compound; symmetry; case; method; remark; result; experimental value
orthorhombic potassium zirconium fluoride KZrF5; Immm; (001) face, film 9.1 angstroms in thickness; LDA; -; ionization energy 9.39 eV; -
4H-Ge; -; Ru_Ge (site 2 of 2), 1 in every 32 substituted; rev-vdW-DF2; doubtful: it includes the strain energy of another functional's geometry; energy of substitution 1.42 eV; -
Ca3Zn9InGa2; Fmm2; -; r2SCAN; -; "N(E) within ~0.4 eV of E_F 0.384 states/eV per atom; alloy formation enthalpy from the I4mm parent compounds CaZn3Ga and CaZn3In -1.800 meV atom⁻¹"; -
Mg-Ni-Ga compound MgNi2Ga; -; (110) surface slab, thickness ~8 Å, Sn replacing the outermost Ga atoms; LDA; -; workfunction 4.09 eV; -
tetragonal Sc-Hf-Ir compound Sc2HfIr9; P4/mmm; neutral N_i, 24 atoms per supercell; PBEsol; -; N(E) within ~0.4 eV of E_F 0.695 states/eV per atom; -
orthorhombic Cu2SiO3; Cmc21; -; r2SCAN; doubtful: it relaxed to a cell whose proportions differ from the given one's by over 8%; effective mass of electrons 0.74 m0; -
monoclinic titanium molybdenum telluride TiMo3Te8; Cm; I_Te (site 1 of 4), 1 in every 16 substituted; r²SCAN+rVV10; -; N(E) within ~0.4 eV of E_F 0.345 states/eV per atom; -
hexagonal nickel silicide Ni5Si3; P63/mcm; vanadium atom occupying a Ni lattice site (8-fold site), 1 in every 20 substituted; r2SCAN; -; N(E) within ~0.4 eV of E_F 0.369 states/eV per atom; -
orthorhombic Ba4SeSTe2; Pmm2; -; r2SCAN; -; incompressibility 35 GPa; -
EuCoO3 perovskite; -; (001) face, film 10.5 angstroms in thickness; PBEsol; -; net spin moment 1.39 μ_B/atom; -
TiNi4Al5; P4/mmm; (110) surface, 6.0 Å film; PBEsol; -; workfunction 4.57 eV; -
tetragonal palladium silicide Pd2Si; P4/nmm; -; r2SCAN; -; formation energy from the elements -0.62 eV/atom; Pd2Si (P-62m): formation enthalpy = -240 kJ/mol (298 K)
monoclinic In2HfCl2Br4; C2/m; (001) face, film 11.9 angstroms in thickness; r2SCAN; -; CBM depth below vacuum 3.59 eV; -
KAl2NbO6; C2/c; (001) surface, 5.7 Å film; HISS+SOC; -; CBM depth below vacuum 1.46 eV; -
tetragonal niobium molybdenum oxide NbMoO5; P4/nmm; N_O (next to 1 Nb), 1 in every 20 substituted; r²SCAN+D3(BJ)-ATM+SOC; -; N(E) within ~0.4 eV of E_F 0.267 states/eV per atom; -
Ge3Sb2SeTe5; Cm; neutral Ge-on-Te antisite (site 1 of 5), 33-atom cell; r²SCAN+rVV10; -; "average outward displacement of the defect's nearest neighbors -0.233 Å; maximum host-atom displacement 0.314 Å"; -
Mg4Pt2Ga3; C2/m; -; MACE-MPA-0 (machine-learned potential); -; lowest ω_opt(Γ) (< 0 if imaginary) 55.27 cm-1; -
hexagonal strontium gold phosphide SrAuP; P63/mmc; -; r2SCAN; -; "cell parameter a 4.344 Å; c 8.505 Å; volumetric mass density 7.542 g/cm3; ⟨d_NN⟩ 2.768 Å; smallest interatomic separation 2.508 Å"; -
monoclinic calcium lanthanum nitride Ca5LaN4; C2/m; (010) face, film 5.4 angstroms in thickness; PBEsol; -; surface energy per unit area 1.10 J m⁻²; -
monoclinic Y4N2STeSe; Cm; -; WC; -; cell volume per atom 22.3 Å³ per atom; -
SiBiTe3; -; Sn_Bi in a sheet, 1 in every 6 substituted; LDA; doubtful; workfunction 5.10 eV; -
tetragonal titanium tantalum silicide Ti2TaSi2; P4/mbm; (100) face, film 10.0 angstroms in thickness; MS1; -; workfunction 4.05 eV; -
Sc3CoAg2; Cmmm; neutral Sc vacancy (14-fold site), 36-atom cell, from the pure elements; PET-OMat-S (machine-learned potential); -; ΔE_f 1.19 eV; -
cubic magnesium oxide MgO; Fm-3m; vanadium atom occupying a Mg lattice site, 1 in every 27 substituted; LDA+U; -; calculated ε(lowest unoccupied) − ε(highest occupied) 2.114 eV; -